Simulation summary

crystal	symmetry	system	method	result
NiCo6Pt	P-6m2	-	MACE-MPA-0 (machine-learned potential)	lowest optical phonon frequency at Γ (imaginary shown as negative) 98.00 1/cm
In3Te4	R-3m	-1.5% uniaxial strain along [0001]	HSE06+D3(BJ)	V/N 28.8 Å³ per atom
MnPb₃S₂Te₂	R3̄m, rhombohedral	-	PET-OMat-S (machine-learned potential)	V/N 28.2 Å³ per atom
Cu3Ag	P63/mmc	-	MACE-MPA-0 (machine-learned potential)	formation energy per atom 0.08 eV/atom
CaIn₄Nb₂	I4/mmm, tetragonal	-	LDA	DOS within ~0.2 eV of E_F 0.679 states/eV per atom
AgLiNa₂O₂	I4/mmm, tetragonal	-	PBEsol	V/N 14.7 Å³ per atom
BiIrSe	P2₁3, cubic	-1.6% axial strain in the [111] direction	GLLB-SC	average electron effective mass 0.24 m0
Nb3Ir2PdZnIn2	Amm2	-	MACE-MPA-0 (machine-learned potential)	Hill shear modulus 63.45 GPa; Hill-averaged Young's modulus 169.0 GPa; Poisson's ratio (Voigt–Reuss–Hill average) 0.332; v_L (polycrystal) 4.641 km s⁻¹; S-wave velocity of the polycrystalline material 2.330 km s⁻¹; Debye temperature Θ_D from the average sound velocity 303.7 K
Sn₃Te₄	R3̄m, rhombohedral	biaxially strained by +0.75% in the (0001) plane	r2SCAN+rVV10	unit-cell edge length a 4.229 angstrom; unit cell dimension c 44.98 angstrom; density 6.198 g/cc; mean NN distance 2.947 angstrom; shortest Te–neighbor distance in the first coordination shell 2.920 angstrom; largest Te–ligand distance in the first coordination shell 2.983 angstrom
LaNi2C4	I41/amd	on the lattice of LaNi2O4	HSE06	DOS within ~0.4 eV of E_F 0.160 states/eV per atom
α-lithium iodate	-	+2% axial strain in the [0001] direction	MACE-MPA-0 (machine-learned potential)	strain energy 0.810 meV per atom; σ_uniaxial (tensile > 0) 0.941 GPa
ordered Hg₀.₅Zn₀.₅S₀.₅Se₀.₅	P6₃mc, hexagonal	-	vdW-DF-C09	V/N 24.4 Å³ per atom